PBEsol run on Ba2SbBr (space group P4/mmm) finished: elastic stiffness coefficient c33 = 90.40 GPa, elastic stiffness coefficient c44 = 9.31 GPa, polycrystalline Poisson's ratio ν (Hill average) = 0.263, polycrystalline P-wave velocity = 3.157 km/s, transverse elastic wave velocity in the polycrystal = 1.792 km/s, Θ_D (elastic) = 173.9 K
LDA run on ordered Al0.5Ga0.5N (space group Cm) finished: volume per atom = 10.9 A^3/atom